First-principles data

Crystal & Space group & System & Theory & Remark & Result \\
\hline
hexagonal GaN & - & defect pair of substitutional calcium on the gallium site and substitutional cadmium on the gallium site, charge +1, spin 3/2, about C1 symmetry, nucleus: Ca with 4 N at 2.19 to 2.26 Å, part of the defect, 2.26 Å from the atom with the most spin & PBEsol on HSE06 geometries & a state with opposed spins is lower; the ground state is unsure & ⁴³Ca nuclear quadrupole coupling constant -1.58 MHz; Voronoi spin population of the atom 0.050 electrons \\
β-Ga2O3 & C2/m & Ca on Ga's site next to Ti on Ga's site, charge +1, spin 1/2, on the Ga site with 6 O at a mean 2.00 Å and the Ga site with 6 O at a mean 2.00 Å, about C1 symmetry, nucleus: Ca with 6 O at 2.14 to 2.30 Å, part of the defect, 2.3 Å from the atom with the most spin & PBEsol on HSE06 geometries & the sign means little, as η is near 1 & ⁴³Ca nuclear quadrupole coupling constant -3.34 MHz \\